First-principles data

Crystal; Symmetry; Case; Functional; Remark; Result
4H-silicon carbide; -; Fe in an interstitial position, 4H polytype, charge -1, spin 1/2, about C1 symmetry, nucleus: Si with 4 C at 1.87 to 1.95 Å and 1 Fe at 2.25 Å, 2.25 Å from the atom with the most spin; hybrid DFT (HSE06); -; "∫(ρ↑ − ρ↓) dV over the atom's Voronoi cell -0.013 electrons; l = 0 projected spin population in the atom's PAW sphere -0.001 electrons; l = 1 component of the spin population in the atom's PAW sphere -0.006 electrons; d-orbital spin population in the atom's PAW sphere -0.001 electrons"
cubic Y2O3; Ia-3; vacancy of Y, charge +2, spin 3/2, on the Y site with 6 O at a mean 2.28 Å, about C2 symmetry, nucleus: Y with 6 O at 2.20 to 2.40 Å, 2.4 Å from the atom with the most spin, mean of 2 alike; PBEsol on HSE06 geometries; "the state is in doubt; the ground state is unsure"; ∫(ρ↑ − ρ↓) dV over the atom's Voronoi cell -0.005 electrons
β-silicon nitride; -; substitutional Ge on the Si site adjacent to O in an interstitial position, charge -1, spin 1/2, about C1 symmetry, nucleus: Si with 4 N at 1.71 to 1.74 Å, 2.84 Å from the atom with the most spin; hybrid DFT (HSE06); this charge is never the stable one; "∫(ρ↑ − ρ↓) dV over the atom's Voronoi cell -0.001 electrons; l = 1 component of the spin population in the atom's PAW sphere -0.001 electrons; d-orbital spin population in the atom's PAW sphere 0.001 electrons"
low quartz (silica); -; substitutional Al on the Si site, charge 0, spin 1/2, about C1 symmetry, nucleus: Si with 4 O at 1.59 to 1.67 Å, 1.67 Å from the atom with the most spin; hybrid DFT (HSE06); HSE06, which gave the structure, may spread the hole too far; "∫(ρ↑ − ρ↓) dV over the atom's Voronoi cell -0.009 electrons; l = 0 projected spin population in the atom's PAW sphere -0.004 electrons; l = 1 component of the spin population in the atom's PAW sphere -0.009 electrons; d-orbital spin population in the atom's PAW sphere -0.001 electrons"
diamond cubic silicon; Fd-3m, No. 227; In at a substitutional site adjacent to a Si interstitial, charge 0, spin 1/2, about Cs symmetry, nucleus: Si with 4 Si at 2.35 to 2.40 Å, 2.73 Å from the atom with the most spin; r2SCAN on HSE06 geometries; probably depends on the cell's size; ∫(ρ↑ − ρ↓) dV over the atom's Voronoi cell 0.029 electrons
wurtzite AlN; P63mc; C on Al's site, charge 0, spin 1/2, about Cs symmetry, nucleus: Al with 4 N at 1.87 to 1.94 Å, 2.76 Å from the atom with the most spin, mean of 2 alike; hybrid DFT (HSE06); -; "∫(ρ↑ − ρ↓) dV over the atom's Voronoi cell 0.010 electrons; l = 0 projected spin population in the atom's PAW sphere 0.002 electrons; l = 1 component of the spin population in the atom's PAW sphere 0.003 electrons; d-orbital spin population in the atom's PAW sphere 0.001 electrons"
ordered Hf0.5Zr0.5O2; Pc, No. 7; substitutional La on the Zr site, polar orthorhombic phase, Hf and Zr in alternate (001) planes, charge +1, spin 1, about C1 symmetry, nucleus: Hf with 7 O at 2.02 to 2.27 Å, 7.73 Å from the atom with the most spin; DD-PBE0 on HSE06 geometries; "a lower, rearranged state exists; the defect's images may have set the spin's place"; ∫(ρ↑ − ρ↓) dV over the atom's Voronoi cell 0.008 electrons
monoclinic hafnium oxide; -; O vacancy adjacent to H in an interstitial position, charge -2, spin 1/2, on the O site with 4 Hf at a mean 2.20 Å, about C1 symmetry, nucleus: Hf with 6 O at 2.06 to 2.26 Å, 3.38 Å from the atom with the most spin; r2SCAN on HSE06 geometries; -; ∫(ρ↑ − ρ↓) dV over the atom's Voronoi cell 0.124 electrons
wurtzite ZnO; P63mc; Si on Zn's site next to a vacancy of Zn, charge +1, spin 1/2, about C1 symmetry, nucleus: Zn with 4 O at 1.97 to 1.98 Å, 3.56 Å from the atom with the most spin; r2SCAN on HSE06 geometries; -; ∫(ρ↑ − ρ↓) dV over the atom's Voronoi cell 0.001 electrons
zinc-blende gallium arsenide; -; C in an interstitial position, charge 0, spin 1, about Cs symmetry, nucleus: Ga with 4 As at 2.41 to 2.44 Å, 3.52 Å from the atom with the most spin, mean of 2 alike; DD-PBE0 on HSE06 geometries; -; ∫(ρ↑ − ρ↓) dV over the atom's Voronoi cell 0.047 electrons
rutile SnO2; P42/mnm; Fe on Sn's site, charge -1, spin 5/2, about D2h symmetry, nucleus: Sn with 6 O at 2.06 to 2.07 Å, 5.86 Å from the atom with the most spin, mean of 4 alike; hybrid DFT (HSE06); -; ∫(ρ↑ − ρ↓) dV over the atom's Voronoi cell 0.000 electrons
zinc-blende gallium phosphide; F-43m, No. 216; Ga vacancy, charge -1, spin 1, about C3v symmetry, nucleus: P with 3 Ga at 2.34 to 2.36 Å, with the most spin, mean of 3 alike; DD-PBE0 on HSE06 geometries; -; ∫(ρ↑ − ρ↓) dV over the atom's Voronoi cell 0.417 electrons
zinc-blende Si0.5Ge0.5; F-43m, No. 216; substitutional P on the Ge site adjacent to the Si vacancy, an ordered alloy, charge -2, spin 1/2, about Cs symmetry, nucleus: Ge with 3 Si at 2.42 to 2.47 Å, with the most spin, mean of 2 alike; DD-PBE0 on HSE06 geometries; -; ∫(ρ↑ − ρ↓) dV over the atom's Voronoi cell 0.180 electrons
IGZO (InGaZnO4); P2/m, No. 10; substitutional Cr on the Ga site, Ga and Zn ordered in rows, charge 0, spin 3/2, about Cs symmetry, nucleus: In with 6 O at 2.15 to 2.21 Å, 3.63 Å from the atom with the most spin, mean of 2 alike; DD-PBE0 on HSE06 geometries; -; ∫(ρ↑ − ρ↓) dV over the atom's Voronoi cell 0.002 electrons
cubic diamond (carbon); -; As at a substitutional site, charge 0, spin 1/2, about C3v symmetry, nucleus: C with 3 C at 1.52 Å and 1 As at 1.79 Å, 1.79 Å from the atom with the most spin; r2SCAN on HSE06 geometries; the cell is far too small for this state; ∫(ρ↑ − ρ↓) dV over the atom's Voronoi cell 0.025 electrons
hafnon (hafnium silicate); -; hafnium–oxygen divacancy, charge -3, spin 1/2, about Cs symmetry, nucleus: Hf with 7 O at 1.97 to 2.28 Å, 3.11 Å from the atom with the most spin; hybrid DFT (HSE06); -; "∫(ρ↑ − ρ↓) dV over the atom's Voronoi cell 0.043 electrons; l = 1 component of the spin population in the atom's PAW sphere 0.001 electrons; d-orbital spin population in the atom's PAW sphere 0.015 electrons"